First-principles data

When a neutral Ge-on-As antisite in a sheet of GeAsSe (24-atom cell) is calculated with DFT-PBE, the net spin moment of the cell is 1 μB and the largest spin moment on one atom is 0.146 μB.
We ran DFT (LDA) on palladium bromide (PdBr2) in R-3m (remark: doubtful: it includes the strain energy of another functional's geometry) and found that its formation energy is -0.44 eV/atom. In experiments on PdBr2 (P21/c), the formation enthalpy is -104.2 kJ/mol, or -0.36 eV/atom (298 K).
We ran DFT-PBE on CaMoO8SrW in I-4 and found that its energy of mixing from SrCaW2O8 and SrCaMo2O8 in the I-4 structure is -0.386 meV/atom.
When Te-site I (ITe) (site 1 of 2) in Cd6S3SeTe2 in P3m1 (1/6 substitution) is calculated with PBE+D3 (remark: doubtful: it includes the strain energy of another functional's geometry), the substitution energy is 0.18 eV.
We ran DFT-PBEsol on the (100) AsGa2N surface in Pmn21 (thickness t = 3.6 Å) and found that its electron affinity is 3.56 eV.
We ran DFT-PBE on the (110) surface plane of orthorhombic tridymite (silicon dioxide) in C2221 (thickness t = 13.2 Å) and found that its theoretical band gap is 1.60 eV. Measurements on bulk SiO2 (phase not stated) find a band gap of 8.8 eV (approximate value).
We ran DFT-PBEsol on a neutral Ge vacancy (site 2 of 2) in HfZrGe2O8 in I-4 (24-atom cell, from the pure elements) (remark: doubtful: it includes the strain energy of another functional's geometry) and found that its formation energy is 11.56 eV.
We ran r²SCAN+D3(BJ) on Se-site As (AsSe) (site 2 of 2) in 3R-gallium(II) selenide (1/14 substitution) and found that its lattice constant a is 3.777 Å, its lattice constant c is 23.47 Å, its mean distance from the doped site to its 3 nearest neighbours is 2.405 Å and its change in volume per atom is -1.202 %.